Computed values

crystal & system & functional & remark & ²⁹Si isotropic hyperfine coupling constant [MHz] & ²⁹Si anisotropic hyperfine parameter b (with A∥ = a + 2b) [MHz] \\
\hline
diamond cubic Si & Fe$_{\mathrm{i}}$, charge 0, spin 1, about Td symmetry, nucleus: Si with 4 Si at 2.35 to 2.36 Å, 4.52 Å from the atom with the most spin, mean of 12 alike & DD-PBE0 on HSE06 geometries & the isotropic part lacks core polarization & -2.54 & -0.46 \\
α-quartz SiO$_2$ & (H$_{\mathrm{i}}$ + H$_{\mathrm{i}}$) complex, charge -1, spin 1/2, about C2 symmetry, nucleus: Si with 4 O at 1.58 to 1.63 Å, 2.71 Å from the atom with the most spin, mean of 2 alike & r2SCAN on HSE06 geometries & this charge is never the stable one; the isotropic part lacks core polarization & -2.54 & -0.46 \\
beta-Si$_3$N$_4$ & (V$_{\mathrm{N}}$ + H$_{\mathrm{i}}$) complex, charge -1, spin 1/2, on the N site with 3 Si at a mean 1.74 Å, about C1 symmetry, nucleus: Si with 3 N at 1.79 to 1.82 Å, 2.79 Å from the atom with the most spin & PBEsol on HSE06 geometries & this charge is never the stable one; the isotropic part lacks core polarization & 11.0 & -10.4 \\
4H-SiC & (V$_{\mathrm{Si}}$ + H$_{\mathrm{i}}$) complex, 4H polytype, charge -2, spin 1/2, on the quasi-cubic site of Si, about C1 symmetry, nucleus: Si with 4 C at 1.83 to 1.90 Å, 1.83 Å from the atom with the most spin, the higher in isotropic coupling's size of 2 such & r2SCAN on HSE06 geometries & the isotropic part lacks core polarization & 31.9 & 0.51 \\